## Ga<sub>4</sub>Al<sub>3</sub>As<sub>7</sub> (R3m, #160)
PET-OMAD-S (machine-learned potential) results
θ<sub>D</sub> from the mean sound velocity: 330.8 K

## PInO3 (Cmc21)
PBEsol results
θ<sub>D</sub> from the mean sound velocity: 418.5 K

## Cs<sub>2</sub>Mg<sub>2</sub>AsSb (P4mm, #99)
N12 results
θ<sub>D</sub> from the mean sound velocity: 169.6 K

## Nb<sub>2</sub>RuNi (P4/mmm, #123)
PBEsol results
θ<sub>D</sub> from the mean sound velocity: 363.1 K

## MgPb<sub>2</sub>SSe<sub>2</sub> (P-3m1, #164)
PBEsol results
θ<sub>D</sub> from the mean sound velocity: 235.8 K

## NbVMo (P3m1, #156)
PBEsol results
θ<sub>D</sub> from the mean sound velocity: 362.0 K

## ordered Sr<sub>0.5</sub>Ca<sub>0.5</sub>Se<sub>3</sub> (P-4, #81)
PBEsol results
θ<sub>D</sub> from the mean sound velocity: 255.6 K

## Al<sub>2</sub>GeSe (I-42d, #122)
LDA results
θ<sub>D</sub> from the mean sound velocity: 353.5 K

## LiThNS (R-3m, #166)
PBEsol results
θ<sub>D</sub> from the mean sound velocity: 348.1 K

## ordered Cd<sub>0.875</sub>Zn<sub>0.125</sub>Se (P3m1, #156)
PBEsol results
θ<sub>D</sub> from the mean sound velocity: 185.9 K

## KRhSe2 (P-3m1)
PBEsol results
θ<sub>D</sub> from the mean sound velocity: 277.6 K

## Ga<sub>6</sub>Sb<sub>3</sub>Se<sub>2</sub>S (C2/m, #12)
PET-OMAD-S (machine-learned potential) results
θ<sub>D</sub> from the mean sound velocity: 204.1 K